Calculated properties

| crystal | symmetry | theory | remark | result |
|---|---|---|---|---|
| tetragonal La<sub>2</sub>Pt<sub>4</sub>InSn<sub>3</sub> | P-4m2 | r2SCAN meta-GGA | - | Fermi-level density of states g(E<sub>F</sub>) in the presence of SOC 0.52 per eV per atom |
| rhombohedral K<sub>2</sub>BaCdBr<sub>6</sub> | R3 | r²SCAN+rVV10 | - | effective mass of electrons 0.51 m_0 |
| tetragonal Fe<sub>6</sub>Zn<sub>2</sub>C | P4/mmm | r2SCAN meta-GGA | - | magnetization 1.67 T; DOS spin polarization at E<sub>F</sub> -40 % |
| K3NpV2Se6 | C2/m | r²SCAN+rVV10 | - | neptunium site moment 3.24 Bohr magnetons; vanadium site moment 2.18 Bohr magnetons |
| Fe4O(PO4)2 | P21/c | r²SCAN+U | - | T<sub>CW</sub> -135 K |
| tetragonal LaYCu<sub>2</sub>O<sub>2</sub>S<sub>2</sub> | P4mm | r2SCAN meta-GGA | - | density of states effective mass for electrons 0.45 m_0; effective DOS N<sub>c</sub> (T = 300 K) 7.5e+18 per cm³; energy offset of the second conduction band from the first 0.08 eV; hole effective mass 1.2 m_0; density of states effective mass of holes 2.5 m_0; effective DOS N<sub>v</sub> (T = 300 K) 1e+20 per cm³ |
| tetragonal Fe<sub>2</sub>Pt<sub>3</sub>Zn | P4/mmm | r2SCAN meta-GGA | - | log-log slope of magnetic moment versus volume 0.42; B 209 GPa |
| Li2SrCoO4 | I-42m | r²SCAN+U | - | mean Bader atomic volume of lithium 3.2 Å^3; mean Bader atomic volume of strontium 16.2 Å^3; mean Bader atomic volume of cobalt 8.5 Å^3; mean Bader atomic volume of oxygen 15.7 Å^3 |
| monoclinic CsTlMn<sub>2</sub>Cl<sub>6</sub> | C2/c | r²SCAN+U+rVV10 | elastically unstable | C<sub>46</sub> 0.8 GPa |
| tetragonal La<sub>2</sub>IrInC | P4/mmm | r2SCAN meta-GGA | - | electric field gradient V<sub>zz</sub> at La -21.8 ×10²¹ V/m²; asymmetry parameter of the electric field gradient at La 0.47; magnitude of e²qQ/h at the La site 109 MHz; maximum lanthanum nuclear quadrupole resonance (NQR) frequency 22.7 MHz; electric field gradient V<sub>zz</sub> at In -3.30 ×10²¹ V/m²; asymmetry parameter of the electric field gradient at In 0.00 |
| tetragonal SrCaSb | I4/mmm | r²SCAN+rVV10 | - | G-modulus 28.3 GPa; modulus of elasticity 67.4 GPa; ν 0.19; volumetric mass density 4.05 g cm⁻³; B 36.3 GPa; A^U 0.17 |
| Ba2MgSn6 | P-3m1 | r2SCAN meta-GGA | - | Ba 5d PDOS at E<sub>F</sub> (states/eV/Ba atom) 0.31; Sn 5s PDOS at E<sub>F</sub> (states/eV/Sn atom) 0.049; Sn 5p PDOS at E<sub>F</sub> (states/eV/Sn atom) 0.40 |
| orthorhombic CaYAu<sub>4</sub> | Amm2 | r2SCAN meta-GGA | - | real permittivity ε′ at 633 nm -4.8; absorptive part ε<sub>2</sub> of the complex permittivity for 633 nm light 18 |
| orthorhombic NbPSe | Immm | r2SCAN meta-GGA | - | average QTAIM charge of Nb 1.51 e; average QTAIM charge of P -0.73 e; average QTAIM charge of Se -0.78 e |
| monoclinic KFe<sub>2</sub>(HSeO<sub>3</sub>)(SeO<sub>3</sub>)<sub>3</sub> | P2 | r²SCAN+U shifted to the HSE06 gap | - | refractive index n (λ → ∞) 1.91; high-frequency dielectric constant ε<sub>∞</sub> 3.64; n at 589 nm 1.97; birefringence Δn at long wavelengths 0.129; Δn at 589 nm 0.146; constringence 19 |
| triclinic Zr<sub>7</sub>O<sub>8</sub>N<sub>4</sub> | P1 | r2SCAN meta-GGA | - | G-modulus 88.7 GPa; modulus of elasticity 234 GPa; ν 0.32; volumetric mass density 5.87 g cm⁻³; B 216 GPa; A^U 0.37 |
| rhombohedral KIn(CO<sub>3</sub>)<sub>2</sub> | R-3 | r2SCAN meta-GGA | - | m<sub>n</sub>* parallel to the (001) plane 0.64 m_0 |
| rhombohedral ordered AgIn<sub>0.5</sub>Ga<sub>0.5</sub> | R3m | r2SCAN meta-GGA | - | d<sub>NN</sub>(Ag–Ga) 2.78 Å; d<sub>NN</sub>(Ag–In) 2.99 Å |
| monoclinic SbOF (antimony(III) oxide fluoride) | P2<sub>1</sub>/c | r²SCAN+rVV10 | - | formation energy relative to the convex hull 25 meV per atom; energy of cohesion 4.10 eV atom⁻¹; volumetric mass density 5.71 g cm⁻³; energy of formation including the spin-orbit interaction -1.905 eV atom⁻¹ |
| orthorhombic Sr<sub>2</sub>PtAg | Amm2 | r2SCAN meta-GGA | - | Sr 4d PDOS at E<sub>F</sub> (states/eV/Sr atom) 0.40; Pt 5d PDOS at E<sub>F</sub> (states/eV/Pt atom) 0.13; Ag 4d PDOS at E<sub>F</sub> (states/eV/Ag atom) 0.020 |
| tetragonal Ru<sub>4</sub>ZnSi<sub>3</sub> | P4/mmm | r2SCAN meta-GGA | - | abs. cross section per particle volume (small sphere in water, 400–700 nm) 11 μm²/μm³; abs. cross section per particle volume (small sphere in water, 700–1350 nm) 13 μm²/μm³ |
| hexagonal IrB<sub>3</sub> | P6<sub>3</sub>/mmc | r2SCAN meta-GGA | - | λ<sub>dip</sub> (reflectance) 420 nm; reflectance at the dip 29 % |
| tetragonal NaLiS | P4/nmm | r2SCAN meta-GGA | - | asymmetry parameter of the electric field gradient at S 0.00; magnitude of e²qQ/h at the S site 1.42 MHz; maximum sulfur nuclear quadrupole resonance (NQR) frequency 0.711 MHz |
| orthorhombic ordered NbW<sub>0.75</sub>Mo<sub>0.25</sub> | Pmmm | r2SCAN meta-GGA | - | ΔH<sub>f</sub> -0.06 eV atom⁻¹ |
| rhombohedral Na<sub>3</sub>CrV<sub>3</sub>S<sub>8</sub> | R3m | r2SCAN meta-GGA | - | magnetization M 0.53 μB per atom |
| V2Pd9Cu | P4/mmm | r2SCAN meta-GGA | - | V 3d PDOS at E<sub>F</sub> (states/eV/V atom) 1.84; Pd 4d PDOS at E<sub>F</sub> (states/eV/Pd atom) 0.77; Cu 3d PDOS at E<sub>F</sub> (states/eV/Cu atom) 0.32 |
| tetragonal Mn<sub>2</sub>Ir<sub>5</sub>SnB<sub>2</sub> | P4/mbm | r2SCAN meta-GGA | - | occupation n_3d per Mn atom 5.4; occupied Mn 3d band center relative to the Fermi level -3.23 eV; occupation n_5d per Ir atom 8.0; occupied Ir 5d band center relative to the Fermi level -3.65 eV; occupation n_5s per Sn atom 1.2; occupied Sn 5s band center relative to the Fermi level -9.53 eV |
| SrLa2SnN4 | Cmcm | r2SCAN meta-GGA | - | compression modulus 102 GPa |
| orthorhombic ScAgZn<sub>14</sub> | Amm2 | r2SCAN meta-GGA | - | mean Bader atomic volume of scandium 11.2 Å^3; mean Bader atomic volume of silver 18.8 Å^3; mean Bader atomic volume of zinc 15.2 Å^3 |
| CaIn3Ga | C2/m | r2SCAN meta-GGA | - | N(E<sub>F</sub>) 0.38 per eV per atom |
| orthorhombic Ti<sub>5</sub>VIr<sub>6</sub> | Immm | r2SCAN meta-GGA | - | mean Bader atomic volume of titanium 8.7 Å^3; mean Bader atomic volume of vanadium 10.3 Å^3; mean Bader atomic volume of iridium 20.5 Å^3 |
| tetragonal Ag<sub>5</sub>ZnGa | P4/mmm | r2SCAN meta-GGA | - | ΔH<sub>f</sub> 0.08 eV atom⁻¹ |